| formula | symmetry | system | theory | cell length a [angstrom] | c lattice constant [angstrom] | mean dopant-site bond length (CN = 4) [angstrom] | relative variation of the volume per atom [%] |
|---|---|---|---|---|---|---|---|
| In3AlAs4 | No. 121 | S dopant on an As site, 1 in 16 | r2SCAN | 6.016 | 11.95 | 2.613 | 0.438 |